- SrGeSb2O8 (C2/m): DFT-HSE06 (remark: doubtful: it includes the strain energy of another functional's geometry) formation energy per atom -1.63 eV per atom
- Sc2FeZn4Ge2 (I4/mmm), spins antiparallel between neighbouring (101) planes: DFT-HSE06 (remark: doubtful: it includes the strain energy of another functional's geometry) E − EFM (reference started ferromagnetic) 24.14 meV per Fe atom
- Hf2Ni3CuAl2 (P3m1), at 6 GPa: DFT-HSE06 electronic DOS in a window of about ±0.2 eV centered on the Fermi energy 0.238 states/eV per atom
- Nb3TaVN5 (Cm), +2% biaxial strain in the (001) plane: DFT-r2SCAN lattice constant a 7.745 angstrom, b-axis length 2.979 angstrom, unit cell dimension c 9.798 angstrom, ρ 8.982 g/cm3, average nearest-neighbor distance 2.168 angstrom, minimum first-shell distance around Nb 2.109 angstrom
- RbLi2BrCl2 (Immm), under uniaxial strain of +1.6% in the [010] direction, other dimensions fixed: TASK (remark: doubtful) hole conductivity effective mass (directional harmonic mean) 1.925 mₑ
- Ca4BiSe2Cl (I4/mmm): DFT-r2SCAN polycrystalline shear modulus in the Voigt-Reuss-Hill approximation 27.99 GPa, E_VRH 68.70 GPa, C11 98.63 GPa, C12 16.20 GPa, C13 16.78 GPa
- C8H12S4 (P-1): HSE06+D3 volume per atom 11.4 A^3/atom
- CrPt5 (P4/mmm): optB86b-vdW net magnetic moment μ 0.08 μB/atom